DFT results

1. Ru (space group P63/mmc), ordered alloy with Pb on 1 of 16 Ru sites, neutral Ru15Pb cell of symmetry P-6m2, in tension along [0001], other stresses relaxed: r²SCAN (remark: run without spin, though a magnetic state lies lower at the highest stress) stored elastic energy at 12.5% elongation 208.6 meV per atom, stored elastic energy at 15% elongation 266.8 meV per atom, stored elastic energy at 17.5% elongation 323.1 meV per atom